Simulation summary

With WC, we obtain for Y2NiSi2 (space group C2/m) a D(E) averaged from about 0.4 eV below to about 0.4 eV above EF of 0.662 states/eV per atom.

Calculations on the Yb-Pd-Pt compound YbPd4Pt (space group Cmmm, orthorhombic) with r²SCAN (remark: doubtful: two programs disagree under PBEsol) yield a D(E) averaged from about 0.4 eV below to about 0.4 eV above EF of 0.747 states/eV per atom.